DFT results

Formula, Space group, System, Theory, Remark, Result
ilmenite-type SmScO3, -, "stress-free, space group R-3", HSE06 on r²SCAN+rVV10 geometries, not checked against measurements; the ilmenite-type cell's phonons weren't tested; 4f levels left out, theoretical band gap 5.81 eV
diamond cubic Si, -, "substitutional silver (Ag_Si), defects of charge +1 at 1 × 10²⁰ cm⁻³, no scattering by free electrons or holes", PBEsol (partly with r²SCAN force constants) + T-matrix and Boltzmann transport, "the same calculation in r2SCAN missed its lab check on dopants that give free carriers; may not be converged in the phonon mesh; rough, as its electronic state depends on the k-points; the force constants are rough; sensitive to a small gap between the defect's levels", lattice thermal conductivity at 200 K 45.9 W/(m K); lattice thermal conductivity at 400 K 29.8 W/(m K); lattice thermal conductivity at 600 K 22.7 W/(m K)
a single Cu adatom on Cu(111) with Pt in a quarter of its top layer, -, -, transition-state theory on r²SCAN+rVV10, not checked against measurements; the added element's arrangement is assumed, rate per path of hopping in the easiest direction (25 °C) 3.6e+10 s⁻¹; rate per path of hopping in the easiest direction (100 °C) 8.4e+10 s⁻¹
ZnInGaO₄, "R3m, rhombohedral", "oxygen-site nitrogen (N_O), 1 × 10²⁰ cm⁻³ defects of charge -1 on oxygen sites surrounded by 3 Ga and 1 Zn, ordered structural model, phonon scattering by carriers ignored", r²SCAN + T-matrix and Boltzmann transport, "this method missed its lab check on dopants that give free carriers; the defect's scattering is probably a little low; the real, disordered material conducts heat much less well", lattice thermal conductivity at 300 K (perpendicular to c) 26.3 W/(m K); lattice thermal conductivity at 300 K (along c) 19.0 W/(m K)
"SiMe3(OMe) adsorbed on bare cubic TaN(100), distorted", -, 0.65 intact molecules per nm², r²SCAN+rVV10, "the thin slab distorts; the surface is metastable, as it has a lower form; at best metastable, as a reacted form is lower in r2SCAN+rVV10", net Bader charge on the adsorbate -0.04 e; work function change on adsorption -0.79 eV
the gas-phase reaction SeMe(tBu) → SeMe + tBu, -, -, a collision-limit estimate on r²SCAN-D4//PBE0-D3(BJ), not checked against measurements, log10 of an upper bound on the high-pressure rate constant in s⁻¹ (200 °C) -4.6; log10 of an upper bound on the high-pressure rate constant in s⁻¹ (300 °C) -0.4; log10 of an upper bound on the high-pressure rate constant in s⁻¹ (400 °C) 2.5
gas-phase reaction Ga(acac)3 + H2O → Ga(OH)(acac)2 + Hacac, -, acac: acetylacetonato, r²SCAN-D4//PBE0-D3(BJ), not checked against measurements; a lower saddle may have been missed; the barrier from the reactants' complex may be much higher, "activation enthalpy at 298 K (one step, from separated reactants) 73.2 kJ/mol"
amorphous Al₂O₃ with 7.2 OH/nm², -, "trichloro(cyclopentadienyl)hafnium adsorbed, supercell area of 1.11 nm²", transition-state theory on r²SCAN+rVV10, not checked against measurements; includes a surface proton's move; one patch of a glass that a learned potential made; the slab has a lower form, Arrhenius activation energy of molecular desorption (250 °C) 1.74 eV; log10 of the prefactor of molecular desorption in s⁻¹ (250 °C) 19.0; log10 of the rate constant of molecular desorption in s⁻¹ (150 °C) -1.8; log10 of the rate constant of molecular desorption in s⁻¹ (250 °C) 2.2; log10 of the rate constant of molecular desorption in s⁻¹ (350 °C) 4.9; log10 of the rate constant of molecular desorption in s⁻¹ (450 °C) 6.8
phosphorus substituting for a single silicon atom 0.6 Å beneath the nickel-terminated (100) surface of delta-Ni₂Si, -, lattice parameters b < a < c, rev-vdW-DF2, this method missed its lab check on pure metals; the clean slab may be magnetic, "substitution energy (P taken from gaseous PH3 minus 3/2 H2, Si returned to solid Si) -0.79 eV"
an As dangling bond (backed by two Ga and one In) with added H near the interface of Al2O3 on In0.5Ga0.5As(110), -, "1.0 Å into the In0.5Ga0.5As from interface 2, the lower (110) face of In0.5Ga0.5As against Al2O3", r2SCAN meta-GGA, one site in one model; a lower structure may be missing; not checked against measurements, binding energy (positive if bound) relative to interstitial H 8.0 Å into the In0.5Ga0.5As (Fermi level at the VBM of In0.5Ga0.5As) 0.77 eV; binding energy (positive if bound) relative to interstitial H 8.0 Å into the In0.5Ga0.5As (Fermi level at mid-gap of In0.5Ga0.5As) 0.77 eV; binding energy (positive if bound) relative to interstitial H 8.0 Å into the In0.5Ga0.5As (Fermi level at the CBM of In0.5Ga0.5As) 0.77 eV
CH₃C-precovered Rh(111) (4.0 CH₃C per nm²) with adsorbed HCOO, -, A = 1.01 nm², rev-vdW-DF2, this method missed its lab check on clean surfaces, "formation energy (against H2O(g), CH4(g) and H2(g)) 1.13 eV; change in adsorption energy from the clean surface (positive if weaker) 0.00 eV"
gas-phase reaction Cu(hfac)2(thf) → Cu(hfac)2 + THF, -, "hfac: hexafluoroacetylacetonato, thf: tetrahydrofuran", a collision-limit estimate on PBE0-D3(BJ), not checked against measurements, log10 of an upper bound on the high-pressure rate constant in s⁻¹ (200 °C) 12.5
Pt₂Si, "I4/mmm, tetragonal", "Pt randomly substituted for Si, 6.1 defects per 100 lattice sites, i.e. 18% of the Si sublattice", GGA-PBEsol, "even the perfect host changes shape in PBEsol, so it may not keep this structure; a cell changed shape, which a film might not allow", shortest distance from Si to the nearest Si 3.74 Å; shortest distance from Si to the nearest Pt 2.29 Å; shortest distance from Pt to the nearest Pt 2.53 Å
one yttrium atom on a free-standing graphene sheet with a four-atom vacancy (a carbon atom and its three bonded neighbours removed), -, -, rev-vdW-DF2 on r²SCAN+rVV10 geometries, not checked against measurements; leaving the opening costs more, barrier to pass through the sheet from its deepest site 0.76 eV
gas-phase dissociative ionization e⁻ + HfCp(NH2)3 → Hf(NH2)3 + Cp⁺ + 2 e⁻, -, -, PBE0-D3(BJ)//ωB97X-D3(BJ), not checked against measurements, thermochemical threshold energy at 0 K 12.44 eV
bare (100) face of TiN, -, "reaction Ru(tmm)(CO)3 → Ru(tmm)(CO)2* + CO* (Ru(tmm)(CO)3 = tricarbonyl(trimethylenemethane)ruthenium) at a full inhibitor layer of benzenethiol (bound by PhSH → C6H5S* + ½ H2; 2.8 per nm²), supercell area of 1.78 nm²", optB88-vdW//r²SCAN+rVV10, "not checked against measurements; a higher saddle may lie on the way; from a constrained structure, not a true saddle; other bonds change too", "transition-state energy (relative to the separated reactants) 0.55 eV; shift of the transition-state energy by the inhibitor (inhibited less uninhibited surface, each at its best site) 1.12 eV"
α-cristobalite SiO₂(101) surface with 4.9 single silanol groups per nm², -, "C atom (in C4H11NSi; bonded to 3 H and N) of the adsorbed product of the step O-SiMe2(NMe2)* + H → O-SiMe2(NMeCH2)* + H2 (earlier: SiMe2(NMe2)2 binds at O-H and loses NMe2 as HNMe2), areal coverage of 0.61 per square nanometer", HSE06 ΔSCF on r²SCAN+rVV10 geometries, "its lab check passed, but had no case like this; the product may have lower forms", "core-level C 1s binding energy (from the vacuum level of the adsorbate-free surface, calibrated to one measured line) 291.28 eV"
sinoite (Si₂N₂O), -, "silicon-site zinc (Zn_Si), spin-polarized, total moment 3 μB at charge state +1 and 2 μB at charge state 0, not the lowest-energy structure but a metastable one at charge state 0", HSE06 hybrid DFT, the spin is unsure; such values missed their lab check, "relaxation energy (charge +1, from the geometry of charge 0) 0.77 eV; Huang Rhys factor (charge +1, from the geometry of charge 0) 11; effective phonon energy (charge +1, along the +1/0 configuration coordinate) 57 meV; relaxation energy (charge 0, from the geometry of charge +1) 0.80 eV; Huang Rhys factor (charge 0, from the geometry of charge +1) 11; effective phonon energy (charge 0, along the +1/0 configuration coordinate) 64 meV"
clean (101̄0) facet of GaN, -, "ordered monolayer of the thiol C8H18S (R-SH → RS* + H*, R = octyl, H* on a surface anion), 4.06 molecules per square nanometre, with 2 in the computational cell", rev-vdW-DF2, not checked against measurements, "reaction energy per molecule (from the uncoated surface and the gas, negative if favourable) -3.30 eV; reaction energy per area (from the uncoated surface and the gas, negative if favourable) -13.4 eV/nm²"
amorphous TiO₂ with 4.1 OH/nm², -, "reaction O-H* + Ru(tmm)(CO)3 → O-Ru(CO)3(tmm·H)* (Ru(tmm)(CO)3 = tricarbonyl(trimethylenemethane)ruthenium) at a full inhibitor layer of aniline (bound by aniline + OH* → C6H6N* + H2O; 2.7 per nm²), less one molecule per cell,, in-plane cell area 1.46 nm², pressure of the gas 10 Pa", transition-state theory on optB88-vdW//r²SCAN+rVV10, not checked against measurements; an unconfirmed saddle; one patch of a glass that a learned potential made; with estimated vibrations, "Arrhenius activation energy of the reaction from the adsorbed state (250 °C) 0.95 eV; log10 of the rate constant of the reaction from the adsorbed state in s⁻¹ (250 °C) 3.7; log10 of the reverse rate constant in s⁻¹ (250 °C) 1.9; log10 of the forward rate per site in s⁻¹, ignoring the reverse reaction (250 °C) -2.0"
amorphous Si3N4 with 4.3 NH2 and 4.3 NH per nm², -, "reaction [C4H10O3Si]H* + HfCp(NMe2)3 → [C4H10O3Si]Hf(C5H5)(NMe2)2* + HNMe2 (HfCp(NMe2)3 = (cyclopentadienyl)tris(dimethylamido)hafnium) at a full inhibitor layer of butyltrihydroxysilane (bound by Si(nBu)(OH)3 + NH2* → SiC4H11O3* + NH3; 3.4 per nm²), 1.16 nm² cell", rev-vdW-DF2//r²SCAN+rVV10, not checked against measurements; its edge-sharing tetrahedra may be unusually reactive; one patch of a glass that a learned potential made; the separated products may be too high; the slab has a lower form, reaction energy (from the separated reactants to the separated products) -0.41 eV
"shorted Hf₀.₅Zr₀.₅O₂-based FeCAP (Pca21 phase, (001) orientation) with CoSi₂(001) electrodes terminated by silicon", -, "abrupt-interface monodomain model, ordered alloy, film thickness of 16 cation sheets, CoSi₂ in the fluorite structure epitaxially strained to the film, P vs. cubic fluorite", r²SCAN+rVV10, this method missed its lab check; the electrode is strained by up to 5.1%; includes any change in the interface's bonding, "change in the electron barrier on polarization switching (pointing away from the electrode minus toward it) 0.03 eV; change in the electron barrier on polarization switching (pointing away from the electrode minus toward it, scaled to a thick film) 0.03 eV; effective screening length 0.003 Å"
gaseous SiH2(NCMe), -, name: (acetonitrile)dihydridosilicon, ωB97M-V//ωB97X-D3(BJ), not checked against measurements, vertical ionization energy 7.30 eV; adiabatic ionization energy 6.76 eV; adiabatic electron affinity (the anion is in loosely held pieces) 0.60 eV; anion vertical detachment energy (the anion is in loosely held pieces) 1.45 eV
Ru(acac)(CO)2 adsorbed on Ru(0001) precovered with 15.7 Si per nm², -, "1.59 nm² cell, acac: acetylacetonate", RPBE//rev-vdW-DF2, the same calculation in rev-vdW-DF2 missed its lab check on clean surfaces; the search may have missed a lower arrangement of the layer, "formation energy (against Ru(s), CH4(g), H2O(g) and H2(g)) 8.65 eV"
pristine Mo(110), -, "reaction MoO2Cl2 → MoO2Cl* + Cl* at a full inhibitor layer of HCOOH (bound by HCOOH → CHO2* + ½ H2; 7.2 per nm²), less one molecule per cell,, supercell area of 1.54 nm²", optB88-vdW//r²SCAN+rVV10, not checked against measurements, transition-state energy (relative to the separated reactants) -1.16 eV; activation barrier (from the adsorbed state) 0.77 eV; reaction energy (from the separated reactants to the adsorbed products) -1.13 eV
ionizing electron–ZnH(OH) collision producing ZnH + OH⁺ + 2e in the gas phase, -, -, CCSD(T)//ωB97X-D3(BJ), not checked against measurements, thermochemical threshold energy at 0 K 17.42 eV
Nb₄N₃, "I4/mmm, tetragonal", "cobalt diffusion via vacancies, Nb-site substitutional–vacancy pair, vacancy also on the Nb site", r2SCAN meta-GGA, not checked against measurements, solute-vacancy binding energy (positive if they attract) 0.17 eV
zinc-blende GeSi, F-43m, Er on Si's site, r²SCAN with HSE06 band edges, not converged with the cell's size; a charge may not be stable; such peaks were too low in GaN; this method missed its lab check on levels, emission peak if radiative (electron capture at charge 0) 0.37 eV
AlN(0001) with three NH₂ and one NH₃ per four surface Al atoms, -, "bis(2,4-dimethylpentadienyl)ruthenium adsorbed, supercell area of 1.00 nm²", transition-state theory on rev-vdW-DF2//r²SCAN+rVV10, not checked against measurements; the polar slab has an unscreened field, Arrhenius activation energy of molecular desorption (250 °C) 0.51 eV; log10 of the rate constant of molecular desorption in s⁻¹ (150 °C) 11.3; log10 of the rate constant of molecular desorption in s⁻¹ (250 °C) 12.5
an extra Cl atom in amorphous Ta2N, -, "in one cell, at the most stable site, with nearby atoms Ta 2.40, Ta 2.63, Ta 2.81, Ta 2.83, Ta 2.87, Ta 2.89 Å away", r2SCAN meta-GGA, "a most stable site has a host atom moved to another place, and a lower one may have been missed; a learned potential made the glass", Bader charge of Cl -0.77 e; rough partial volume of Cl 18.1 Å³; largest displacement of a host atom (one of N) 2.72 Å
HfO₂, "Pca2₁, orthorhombic", "hafnium-site boron (B_Hf), at the chemical-potential limit giving the lowest formation energy, Δμ(B) = -4.83 eV, Δμ(Hf) = -9.15 eV (elemental references)", r²SCAN with HSE06 band edges + a polaron self-interaction correction, not checked against measurements, formation energy with Fermi level at valence band top (charge 0) 3.13 eV
"Ta(CH₃CH(CH₂)CH₃)(CH₃)₃Cl(ad) → Ta(CH₃C(CH₂)CH₃)(CH₃)₃Cl(ad) + H(ad) (Al₃Ta(110) slab, Al termination)", -, -, rev-vdW-DF2, this method missed its lab check; further bonds break past the saddle, activation barrier from the adsorbed reactant 1.02 eV